First-principles data

Task: estimate the r2SCAN molecular dynamics result for the Si recoil in Si (Fd-3m) (primary knock-on atom with 4 bonds to Si, given 18.8 eV of kinetic energy along [-0.49 -1 -0.87], 56° from head-on with a bonded neighbor, aimed 1.4 Å wide of the Si atom 3.6 Å ahead, one 144-atom simulation at 0 K).
Answer: potential energy over the perfect crystal's (at 3.99 fs) 1.01 eV, potential energy over the perfect crystal's (at 5 fs) 1.44 eV, potential energy over the perfect crystal's (at 8.14 fs) 2.75 eV, potential energy over the perfect crystal's (at 11.4 fs) 3.67 eV, potential energy over the perfect crystal's (at 17.07 fs) 4.84 eV and potential energy over the perfect crystal's (at 24.42 fs) 7.73 eV

Q: What does r²SCAN give for the N recoil in Si3N4 (β-Si3N4 structure, on a threefold axis, bonded to 3 Si, 182-atom cell at 0 K, kicked along [-0.73 0.22 0.51 1], 40° from pointing at a bonded neighbour, on a line that passes 0.4 Å from the Si atom 4.3 Å ahead, one trajectory after a recoil of 15.7 eV) (remark: not checked against measurements)?
A: The potential energy over the perfect crystal's (at the trajectory's highest frame) is 12.92 eV.

Task: estimate the RPBE on r2SCAN geometries result for the N recoil in AlN (P63mc) (one trajectory in a 192-atom wurtzite supercell at 0 K, primary knock-on atom bound to 4 Al and given 20.6 eV of kinetic energy, impulse approx. 3° from [11-20] and 38° from aiming at a bonded neighbour, launch line offset 0.2 Å from the N atom 3.1 Å ahead) (remark: not checked against measurements).
Answer: potential energy over the perfect crystal's (at the trajectory's highest frame) 16.15 eV

Q: What does r2SCAN molecular dynamics give for a recoiling Mg atom in MgO (Fm-3m) (bonded to 6 O, 184-atom cell at 0 K, kicked about 3° off [100], 3° from pointing at a bonded neighbour, on a line that passes 0.1 Å from the O atom 2.1 Å ahead, one trajectory after a recoil of 117 eV)?
A: The potential energy over the perfect crystal's (at 384.12 fs) is 24.66 eV.

Task: estimate the RPBE on r2SCAN geometries result for the Ge recoil in Ge (Fd-3m) (primary knock-on atom with 4 bonds to Ge, given 20.6 eV of kinetic energy along [-1 0.19 0], 47° from head-on with a bonded neighbor, aimed 1.5 Å wide of the Ge atom 4.5 Å ahead, one 144-atom simulation at 0 K) (remark: not checked against measurements).
Answer: potential energy over the perfect crystal's (at the trajectory's highest frame) 15.24 eV

Task: estimate the r2SCAN molecular dynamics result for the Si recoil in SiO2 (α-quartz phase, one run, 39.1 eV primary knock-on atom with 4 bonds to O, 180 atoms, T = 0 K, initial velocity along [0.5 0.5 -1 -0.51] at 36° to one of its bond vectors, aimed 0.7 Å off the O atom 3.4 Å ahead).
Answer: potential energy over the perfect crystal's (at 37.69 fs) 25.79 eV, potential energy over the perfect crystal's (at 54.48 fs) 27.78 eV, potential energy over the perfect crystal's (at 82.16 fs) 29.38 eV, potential energy over the perfect crystal's (at 123.55 fs) 24.64 eV, potential energy over the perfect crystal's (at 183.43 fs) 21.40 eV and potential energy over the perfect crystal's (at 275.5 fs) 19.65 eV

Q: What does HSE06 on r2SCAN geometries give for the Ge recoil in ordered Si0.5Ge0.5 (F-43m) (one simulation of a primary knock-on atom with 4 bonds to silicon, 0 K cell of 144 atoms, launched with 17.2 eV roughly 3° off [100] and 52° from head-on toward a bonded neighbor, launch line passing 1.8 Å from the silicon atom 4.2 Å ahead) (remark: not checked against measurements)?
A: The potential energy over the perfect crystal's (at the trajectory's highest frame) is 15.17 eV.

Task: estimate the r2SCAN molecular dynamics result for a recoiling O atom in HfO2 (monoclinic baddeleyite structure, axes a < b < c, β = 99°, bonded to 3 Hf, 192-atom cell at 0 K, kicked along [0.79 -1 0.68], 33° from pointing at a bonded neighbour, on a line that passes 1.0 Å from the O atom 2.6 Å ahead, one trajectory after a recoil of 29.7 eV).
Answer: potential energy over the perfect crystal's (at 314.62 fs) 14.26 eV and potential energy over the perfect crystal's (at 468.37 fs) 11.81 eV

Q: What does r2SCAN molecular dynamics give for the C recoil in SiC (P63mc) (4H stacking, struck atom on one of the non-equivalent sites with 4 Si first neighbours, 0 K cell of 192 atoms, knock-on direction [-0.03 -0.97 1 0.8], tilted 57° from the vector to a bonded neighbour, Si atom 4.1 Å ahead along the recoil line and 1.6 Å off it, individual trajectory with 22.6 eV initial kinetic energy)?
A: The potential energy over the perfect crystal's (at 2.36 fs) is 2.09 eV, the potential energy over the perfect crystal's (at 3.55 fs) is 4.06 eV, the potential energy over the perfect crystal's (at 4.78 fs) is 6.02 eV, the potential energy over the perfect crystal's (at 7.43 fs) is 8.85 eV, the potential energy over the perfect crystal's (at 11.18 fs) is 11.62 eV and the potential energy over the perfect crystal's (at 16.42 fs) is 14.96 eV.